formula	space group	case	method	remark	result
NbAs	I41md	freestanding [100]-oriented nanowire, 0.81 nm in diameter,, 10 atoms per unit cell, composition Nb5As5	r2SCAN meta-GGA	this method missed its lab check on elements' work functions	Φ 4.12 eV
hydroxylated monoclinic HfO2(-111) surface (2.3 terminal OH/nm², 2.3 bridging OH/nm²)	-	C atom (in C9H17HfN2O3; bonded to H, 2 C and Hf; one of 5 alike) of the adsorbed product of the step O-Hf(C5H5)(NMe2)2* + O3 → O-Hf(C5H5)(NMe2)(NMeCH2-OOOH)* (earlier: HfCp(NMe2)3 binds at O-H and loses NMe2 as HNMe2), θ = 0.76 nm⁻²	r2SCAN on r2SCAN+rVV10 geometries	the product may have lower forms	Bader atomic charge q(C) in the electronic ground state -0.20 e; final-state partial charge on C from Bader analysis, including the charge of the core hole -1.28 e; Bader electrons gained by the adsorbate upon core-hole creation (overestimates the charge transfer) 0.19; peak-to-peak variation of the initial-state carbon 1s shift among like atoms 0.15 eV
OH-covered Cu2O(100) (5.6 bridging OH per nm²), a model for native Cu oxide	-	reaction [C2H5O]* + MoCl5 → Cl* + [C2H5O]MoCl4 at a full inhibitor layer of ethanol (bound by EtOH + OH* → C2H5O* + H2O; 5.6 per nm²), slab cell with a surface area of 1.43 nm²	r2SCAN+rVV10	not checked against measurements; from a constrained structure, not a true saddle; the adsorbed precursor is ionized, so this holds only at about one per cell	activation barrier from the adsorbed state 0.57 eV
amorphous In-Ga-Zn oxide (In:Ga:Zn = 1:1:2)	-	Zn atom (neighbours O at 1.86, 1.88 and 2.00 Å; nearest metal Zn at 3.00 Å; 1.99 Å from the defect) at an O vacancy (charge +1; the missing O was bonded to 2 In and 2 Zn; nearest metals Zn at 2.0 Å, In at 2.1 Å, In at 2.3 Å, Zn at 2.5 Å and In at 3.2 Å)	HSE06 on r2SCAN geometries	a learned potential made the glass; this form is never the stable one in HSE06	site-projected s spin magnetisation (PAW sphere) 0.010 electrons; atomic p spin population (PAW sphere) 0.017 electrons; d component of the site-projected spin magnetisation (PAW sphere) 0.011 electrons
the aqueous conversion of [Ru(C2H6O2)(H2O)4]³⁺ (octahedral, doublet, ligand bound by 2 alcohol OH, protonated at coordinated alcohol O ×2) to [Ru(C2H6O2)(H2O)5]³⁺ (octahedral, doublet, ligand bound by 1 alcohol OH, protonated at alcohol O and coordinated alcohol O)	-	balanced by liquid water; ligand, in any protonation state: ethylene glycol	ωB97M-V/SMD//B3LYP-D4 with 12 explicit outer waters and a learned potential's vibrations	not checked against measurements; unsure by about 10 kJ/mol	ΔG⦵ at 25 °C 17.0 kJ/mol
Ge(100)-(2×1), with one H on each dimer atom	-	ordered monolayer of the alkene C10H20 (Ge-H* + R-CH=CH2 → Ge-CH2CH2R*, R = octyl), 3.13 molecules per nm², 1 per cell	rev-vdW-DF2	this kind of calculation missed its lab check	adlayer thickness from the outermost atom of the uncoated surface to that of the adsorbates, disregarding hydrogen 7.8 Å
4H-SiC	P63mc	(As(Si) + O(i)) complex, 4H polytype, -1 charge state, Si site with 4 C neighbors at 1.88–1.89 Å	r2SCAN meta-GGA	-	atoms-in-molecules (AIM) charge of one silicon atom 3.0 Å from the defect's center 2.79 e; atoms-in-molecules (AIM) charge of one carbon atom 3.1 Å from the defect's center -2.28 e; atoms-in-molecules (AIM) charge of one carbon atom 3.3 Å from the defect's center -2.71 e; atoms-in-molecules (AIM) charge of one carbon atom 3.4 Å from the defect's center -2.70 e; atoms-in-molecules (AIM) charge of one silicon atom 3.7 Å from the defect's center 2.72 e; atoms-in-molecules (AIM) charge of one carbon atom 3.8 Å from the defect's center -2.71 e
gaseous ReBr2⁻	-	quintet, anion of: rhenium dibromide	ωB97X-D3(BJ)	-	zero-point vibrational energy 0.036 eV
reduced-density amorphous InGaZnO4 (ρ = 5.24 g cm⁻³)	-	In atom (bonded to 6 O; 2.62 Å from the defect) at interstitial H (charge +1; as a hydroxyl; nearest metals In at 2.6 Å, In at 2.6 Å, In at 2.9 Å, Ga at 3.1 Å and In at 3.1 Å)	HSE06 on r2SCAN geometries	such values missed their lab check, which had only other elements; a learned potential made the glass	¹¹⁵In nuclear quadrupole coupling constant (C_Q) -107 MHz
gas-phase reaction Rh(MeCp)(chd) → Rh(cyclo[CH2CHCHCHCHCH]) + cyclo[C(CH3)CHCH2CHCH]	-	chd: 1,3-cyclohexadiene	r2SCAN-D4//PBE0-D3(BJ)	not checked against measurements; a ground state's spin is unsure	ΔH_rxn at 298 K 357.0 kJ/mol
2L-PtSe2 (antiparallel, AbC AcB → AbC BaC sliding)	-	under +4% biaxial strain, stacking listed bottom to top, anions in uppercase	DFT-LDA	not checked against measurements; the LDA lacks long-range dispersion	E_b 19.66 meV/Å²
clean TiN(100) vs. amorphous Si3N4 (4.3 NH2/nm², 4.3 NH/nm²)	-	initial uptake of (1-ethyl-1,4-cyclohexadiene)(ethylbenzene)ruthenium after the inhibitor aniline (100 Pa; a full layer wherever it stays), P_prec = 10 Pa	transition-state theory on r2SCAN+rVV10 (no better than guessing on published processes)	this method missed its lab check on sticking probabilities; first steps on ideal surfaces, not a film's selectivity; one patch of a glass that a learned potential made; the slab has a lower form; this approach missed its lab check on selectivity; uptake on Si3N4 is rough; uptake on TiN(100) is rough	log10(rate on TiN(100) / rate on Si3N4) at 250 °C -43.1; log10(rate on TiN(100) / rate on Si3N4) at 350 °C -36.6
gas-phase dissociation BH3(OH2)⁻ (in loosely held pieces) → BH2(OH2)⁻ (as loosely held pieces) + H	-	-	ωB97M-V//ωB97X-D3(BJ)	not checked against measurements; the ion is at best metastable; a dipole-bound anion wouldn't show in this basis	D(0 K) 0.84 eV
an O vacancy with added Cl near the interface of amorphous Al2O3 on bixbyite In2O3(001)	-	4.7 Å into the bixbyite In2O3 from interface 1	r2SCAN meta-GGA	one site in one model; shallow levels aren't counted	energetically favoured charge state throughout the energy gap of In2O3 in the bixbyite structure 1 e
first transition state in the aqueous oxidation of the Si-Si bond of SiH2(OH)-SiH2PH2 (a cluster model of phosphorus-doped silicon) by HO2⁻	-	3 further explicit waters, etchant at 1 mol/L, multistep oxidation; at this point: Si-O forms	B3LYP-D4/C-PCM	-	Si-Si bond distance (bond to the leaving group) 2.347 Å; unsigned wavenumber of the imaginary mode 57 cm⁻¹; interatomic distance r(Si-O) for the developing bond 2.334 Å; angle between the incoming and leaving groups at the reaction center 79 degrees
superlattice of alternating (100) layers of anatase TiO2 and HfO2	-	1 and 1 cation planes in turn, stress-free, space group P21/m, the ideal anatase cell's axes, single domain at 0 K and fixed strain	r2SCAN+rVV10 with PBEsol's Born charges and ε∞	this method missed its lab check	out-of-plane ε_r between E = ±1 MV/cm 22.6; dielectric polarisation induced along the layer normal by a 1 MV cm⁻¹ field 1.91 μC/cm2; energy-storage density W at E = 1 MV/cm (E ⊥ layers) 0.96 J/cm³